Computed values

## chalcopyrite As<sub>2</sub>SiZn, holes
PBEsol on HSE06 bands + spin-orbit coupling results
300 K drift mobility: 690 cm²/Vs
μ<sub>w</sub> (300 K): 150 cm²/Vs
diffusion coefficient D at 300 K: 18 cm²/s
τ<sub>m</sub>(300 K): 150 fs
relative contribution of the acoustic branches to electrical resistivity (nearest 5%): 10
transport effective mass at 300 K: 0.38 m0

## PbTe<sub>2</sub> (Pa-3), at a temperature of 300 K
r2SCAN+rVV10 results
upper cut-off frequency enclosing 50% of the integrated spectral thermal conductivity κ(ω): 38 cm^-1
upper cut-off frequency enclosing 90% of the integrated spectral thermal conductivity κ(ω): 80 cm^-1

## KZn4Sb3O12 (R3)
r²SCAN results
high-frequency relative permittivity: 3.74
ionic contribution to the dielectric constant: 5.93
refractive index: 1.93
Δn: 0.016
sub-gap reflectivity R: 0.101
α<sub>el</sub>: 28.5 Å³ per formula unit

## BaI<sub>4</sub>O<sub>12</sub>Pd (P1)
r²SCAN results
remark: signs depend on the cell's orientation
Pockels coefficient r<sub>62</sub>: -2.40 pm/V
Pockels coefficient r<sub>63</sub>: 2.29 pm/V
Pockels coefficient r<sub>61</sub>: 2.16 pm/V
Pockels coefficient r<sub>42</sub>: 2.03 pm/V
Pockels coefficient r<sub>51</sub>: 1.91 pm/V
Pockels coefficient r<sub>31</sub>: -1.81 pm/V